When ScOI in C2/m is calculated with r2SCAN+rVV10, the G-modulus is 20.5 GPa, the tensile modulus is 52.0 GPa, the Poisson coefficient is 0.27, the D$_{calc}$ is 4.67 g/cm³, the bulk modulus is 28.9 GPa and the elastic anisotropy index Aᵁ is 8.7.